trigonal sulfur (S) [P3221], +1.5% [0001] uniaxial strain | DFT (LDA) (remark: doubtful: it relaxed to a cell whose proportions differ from the given one's by over 8%) | lowest zone-center optical phonon frequency (negative if imaginary): 12.00 1/cm
SrC6 [R-3m] | PET-OMat-S (machine-learned potential) | atomic volume: 11.5 Å³ per atom
tetragonal TiHfSb [I4/mmm], cell parameters taken from TiTaSb | DFT-r2SCAN (remark: without LO-TO splitting) | highest Γ-point phonon frequency: 259 1/cm
rhombohedral WAl5 [R32] | DFT-r2SCAN | atomic volume: 15.1 Å³ per atom
tetragonal silver aluminium selenide (AgAlSe2) [P-4m2], under biaxial strain of -0.75% in the (001) plane | PET-OMAD-S (machine-learned potential) | E(ε) − E(0): 0.441 meV atom⁻¹ | average in-plane stress (tensile positive): -0.394 GPa
monoclinic HfTa2Nb2 [C2/m] | DFT-PBEsol (remark: without LO-TO splitting) | highest Γ-point phonon frequency: 159 1/cm
tetragonal LaFeGe3 [I4mm] | DFT-PBEsol | calculated band-gap energy: 0.00 eV
orthorhombic V3CN2 [Immm] | DFT-PBEsol (remark: without LO-TO splitting) | highest Γ-point phonon frequency: 702 1/cm